Simulation summary

molybdenite (molybdenum disulfide) in #194, ruthenium dopant on a molybdenum site | hybrid DFT (HSE06) | most positive stable charge state: 1 e
diamond cubic silicon, interstitial nitrogen atom next to an interstitial carbon atom, charge -1, Cs symmetry, local vibrational mode: the highest of 6, mainly a stretch of Si-C | HSE06 at r²SCAN's lattice | harmonic mode frequency ω (64-site supercell, Brillouin zone sampled at one point): 1172 cm^-1